Calculated properties

the gas-phase dissociative ionization e⁻ + Mo(O)EtCl → MoEtCl + O⁺ + 2 e⁻
functional: ωB97M-V//ωB97X-D3(BJ)
remark: not checked against measurements; a ground state's spin is unsure
thermodynamic threshold (T = 0 K): 20.04 eV

gaseous TaHCl⁻, triplet, anion of: chlorohydridotantalum
functional: PBE0-D3(BJ)//ωB97X-D3(BJ)
remark: the singlet is spin-contaminated, so the true gap is probably about twice this; a ground state's spin is unsure
singlet–triplet electronic energy gap (ES − ET): 0.23 eV